Simulation summary

crystal; space group; case; functional; result; measured
cubic TaNi4Zn; F-43m, no. 216; -; r²SCAN; "ρ 11.10 g/cm3; E_hull (compound itself excluded from the hull) 101 meV per atom; cohesive energy of the solid 4.89 eV atom⁻¹; DOS at EF 0.77 per eV per atom"; -
LiIn7Ge7O24(SO4); P1; -; r²SCAN; "ρ 5.33 g/cm3; E_hull (compound itself excluded from the hull) 50 meV per atom; cohesive energy of the solid 4.67 eV atom⁻¹"; -
rhombohedral RhCu7Al6; R3m, no. 160; -; r²SCAN; "ρ 6.61 g/cm3; E_hull (compound itself excluded from the hull) 30 meV per atom; cohesive energy of the solid 4.23 eV atom⁻¹; DOS at EF 0.23 per eV per atom"; -
hexagonal BaZrGe3O9; P-6c2, no. 188; -; r²SCAN; "ρ 4.47 g/cm3; E_hull (compound itself excluded from the hull) 12 meV per atom; cohesive energy of the solid 5.69 eV atom⁻¹"; -
monoclinic Hf3Ti3N5; Cm, no. 8; -; r²SCAN; "ρ 9.82 g/cm3; E_hull (compound itself excluded from the hull) 55 meV per atom; cohesive energy of the solid 6.95 eV atom⁻¹; DOS at EF 0.44 per eV per atom"; -
tetragonal Ba2Nb7O8F2; I4/mmm, no. 139; -; r²SCAN; "ρ 6.72 g/cm3; E_hull (compound itself excluded from the hull) 109 meV per atom; cohesive energy of the solid 6.44 eV atom⁻¹; DOS at EF 0.25 per eV per atom"; -
hexagonal Zr3Nb2Ge3; P63/mcm, no. 193; -; r²SCAN; "ρ 7.56 g/cm3; E_hull (compound itself excluded from the hull) 19 meV per atom; cohesive energy of the solid 6.00 eV atom⁻¹; DOS at EF 0.56 per eV per atom"; -
trigonal ZnMnTeO6; P312, no. 149; -; r²SCAN; "ρ 5.93 g/cm3; E_hull (compound itself excluded from the hull) -9 meV per atom; cohesive energy of the solid 4.18 eV atom⁻¹"; -
Sn3O4F4; P-4m2; -; r²SCAN+rVV10; "ρ 5.85 g/cm3; E_hull (compound itself excluded from the hull) 43 meV per atom; cohesive energy of the solid 4.54 eV atom⁻¹"; -
monoclinic Al28SiC20; C2/m, no. 12; -; r²SCAN; "ρ 2.95 g/cm3; cohesive energy of the solid 5.44 eV atom⁻¹; DOS at EF 0.019 per eV per atom"; -
Mn5Rh4Au4Sn; P4/nmm; -; r²SCAN; "ρ 12.12 g/cm3; E_hull (compound itself excluded from the hull) 10 meV per atom; cohesive energy of the solid 4.34 eV atom⁻¹; DOS at EF 0.28 per eV per atom"; -
orthorhombic ThNbC2; Pnma, no. 62; -; r²SCAN; "ρ 9.61 g/cm3; E_hull (compound itself excluded from the hull) -5 meV per atom; cohesive energy of the solid 7.45 eV atom⁻¹; DOS at EF 0.32 per eV per atom"; -
rhombohedral potassium beryllium fluoroborate; R32, no. 155; -; r²SCAN; "ρ 2.44 g/cm3; E_hull (compound itself excluded from the hull) -26 meV per atom; cohesive energy of the solid 5.81 eV atom⁻¹"; density 2.4 g/cm³ (single crystal)
Ru3As2P; Pnma; -; GGA-PBEsol; "ρ 9.32 g/cm3; E_hull (compound itself excluded from the hull) 18 meV per atom; DOS at EF 0.67 per eV per atom"; -
Ca2SeS; P63/mmc; -; r²SCAN; "ρ 3.21 g/cm3; E_hull (compound itself excluded from the hull) 41 meV per atom; cohesive energy of the solid 4.77 eV atom⁻¹"; -
orthorhombic VWO5; P212121, no. 19; -; r²SCAN+U; ρ 4.67 g/cm3; -
cubic Sc2OsGa; Fm-3m, no. 225; -; r²SCAN; "ρ 8.39 g/cm3; E_hull (compound itself excluded from the hull) 63 meV per atom; cohesive energy of the solid 5.33 eV atom⁻¹; DOS at EF 0.48 per eV per atom"; -
trigonal K5Pd7Sc5Te19; P3m1, no. 156; -; r²SCAN+rVV10; "ρ 6.00 g/cm3; E_hull (compound itself excluded from the hull) 29 meV per atom; cohesive energy of the solid 3.86 eV atom⁻¹; DOS at EF 0.24 per eV per atom"; -
orthorhombic Ba3Zr2S7; Cmcm, no. 63; -; r²SCAN+rVV10; "ρ 4.46 g/cm3; cohesive energy of the solid 5.51 eV atom⁻¹"; -
Ti2Ru3Sb2; R3m; -; r²SCAN; "ρ 9.08 g/cm3; cohesive energy of the solid 5.41 eV atom⁻¹"; -
triclinic Cr3MnFe4Al8Si8H; P1, no. 1; non-spin-polarized; r²SCAN; "ρ 4.97 g/cm3; cohesive energy of the solid 4.22 eV atom⁻¹; DOS at EF 0.57 per eV per atom"; -
rhombohedral ZrTa2SnC2; R3m, no. 160; -; GGA-PBEsol; "ρ 11.03 g/cm3; E_hull (compound itself excluded from the hull) 41 meV per atom; DOS at EF 0.40 per eV per atom"; -
monoclinic Ti2WO7; C2/m, no. 12; -; r²SCAN; "ρ 5.15 g/cm3; E_hull (compound itself excluded from the hull) 84 meV per atom; cohesive energy of the solid 6.56 eV atom⁻¹"; -
monoclinic LiAs5O12; Pm, no. 6; -; r²SCAN+rVV10; "ρ 4.97 g/cm3; E_hull (compound itself excluded from the hull) 23 meV per atom; cohesive energy of the solid 4.23 eV atom⁻¹"; -